Relaxed structures from a DFT study of a free-standing 2.05 nm diameter [100] nanowire of Nb (Im-3m); 60 atoms per repeat

They can include metastable forms, forms that only their symmetry keeps from distorting, and reference structures, such as a clean host or a free molecule. Many lattices were held, and may come from another functional.

A wire (60 Nb atoms), relaxed in PBEsol:
60
Lattice="3.3199 0 0 0 31.2 0 0 -15.6 27.02" pbc="T F F"
Nb 0 4.383 5.482
Nb 1.66 6.677 5.486
Nb 0 8.923 5.486
Nb 1.66 11.217 5.482
Nb 1.66 2.279 5.639
Nb 0 13.321 5.639
Nb 0 6.676 7.736
Nb 1.66 8.924 7.736
Nb 0 2.103 7.813
Nb 1.66 4.392 7.789
Nb 0 11.208 7.789
Nb 1.66 13.497 7.813
Nb 1.66 -0.072 7.989
Nb 0 15.672 7.989
Nb 0 -0.228 10.093
Nb 1.66 2.078 10.102
Nb 0 4.389 10.099
Nb 1.66 6.658 10.063
Nb 0 8.942 10.063
Nb 1.66 11.211 10.099
Nb 0 13.522 10.102
Nb 1.66 15.828 10.093
Nb 1.66 -0.224 12.387
Nb 0 2.026 12.385
Nb 1.66 4.353 12.368
Nb 0 6.662 12.372
Nb 1.66 8.938 12.371
Nb 0 11.247 12.368
Nb 1.66 13.574 12.385
Nb 0 15.824 12.387
Nb 0 -0.224 14.633
Nb 1.66 2.026 14.635
Nb 1.66 6.662 14.649
Nb 0 8.938 14.648
Nb 0 13.574 14.635
Nb 1.66 15.824 14.633
Nb 0 4.353 14.652
Nb 1.66 11.247 14.652
Nb 1.66 -0.228 16.927
Nb 0 2.078 16.918
Nb 1.66 4.389 16.921
Nb 0 11.211 16.921
Nb 1.66 13.522 16.918
Nb 0 15.828 16.927
Nb 0 6.658 16.957
Nb 1.66 8.942 16.957
Nb 0 -0.072 19.031
Nb 1.66 15.672 19.031
Nb 1.66 2.103 19.207
Nb 0 4.392 19.231
Nb 1.66 11.208 19.231
Nb 0 13.497 19.207
Nb 1.66 6.676 19.284
Nb 0 8.924 19.284
Nb 0 2.279 21.381
Nb 1.66 13.321 21.381
Nb 1.66 4.383 21.538
Nb 0 6.677 21.534
Nb 1.66 8.923 21.534
Nb 0 11.217 21.538

A wire (60 Nb atoms), relaxed in r2SCAN:
60
Lattice="3.3199 0 0 0 31.2 0 0 -15.6 27.02" pbc="T F F"
Nb 0 4.347 5.371
Nb 1.66 6.667 5.367
Nb 0 8.933 5.366
Nb 1.66 11.253 5.371
Nb 1.66 2.222 5.532
Nb 0 13.378 5.532
Nb 0 2.024 7.734
Nb 1.66 4.349 7.715
Nb 0 6.664 7.657
Nb 1.66 8.936 7.657
Nb 0 11.251 7.714
Nb 1.66 13.576 7.734
Nb 1.66 -0.178 7.932
Nb 0 15.778 7.931
Nb 1.66 6.643 10.013
Nb 0 8.957 10.013
Nb 0 -0.339 10.056
Nb 1.66 2.004 10.058
Nb 0 4.341 10.051
Nb 1.66 11.259 10.051
Nb 0 13.596 10.058
Nb 1.66 15.939 10.056
Nb 1.66 -0.343 12.377
Nb 0 1.946 12.374
Nb 1.66 4.303 12.353
Nb 0 6.645 12.355
Nb 1.66 8.955 12.355
Nb 0 11.297 12.353
Nb 1.66 13.654 12.374
Nb 0 15.943 12.377
Nb 0 -0.343 14.643
Nb 1.66 1.946 14.646
Nb 0 13.654 14.646
Nb 1.66 15.943 14.643
Nb 0 4.303 14.667
Nb 1.66 6.645 14.665
Nb 0 8.955 14.665
Nb 1.66 11.297 14.667
Nb 1.66 -0.339 16.964
Nb 0 2.004 16.962
Nb 1.66 4.341 16.969
Nb 0 6.643 17.007
Nb 1.66 8.957 17.007
Nb 0 11.259 16.969
Nb 1.66 13.596 16.962
Nb 0 15.939 16.964
Nb 0 -0.178 19.089
Nb 1.66 15.778 19.089
Nb 1.66 2.024 19.286
Nb 0 4.348 19.306
Nb 1.66 11.251 19.305
Nb 0 13.576 19.285
Nb 1.66 6.664 19.363
Nb 0 8.936 19.363
Nb 0 2.222 21.488
Nb 1.66 13.378 21.488
Nb 1.66 4.347 21.649
Nb 0 11.253 21.649
Nb 0 6.667 21.654
Nb 1.66 8.933 21.653
